Within HISS, As on Si's site with added H near the interface of SiO2 on Si0.75Ge0.25(001) strained to Si (Si0.75Ge0.25 side of interface 1, d = 3.5 Å) (remark: one site in one model; shallow levels aren't counted; the passivant doesn't stay bonded at the defect; its depth differs with its charge) is found to have a lowest-energy charge state with the Fermi level at the Si0.75Ge0.25 valence band edge of 1 e and a stable charge q at the Si0.75Ge0.25 conduction-band edge Fermi level position of 0.00 e.